First-principles data

ordered Sn0.5Ge0.5Se2 (space group No. 10), atomically thin sheet, 1-layer
functional: DFT (LDA)
E_vac − E_CBM: 5.80 eV

Sn4P3 (tetratin triphosphide) (space group No. 166)
functional: DFT-PBE
remark: doubtful
density of states N(E) averaged over approximately EF ± 0.4 eV: 0.311 states/eV per atom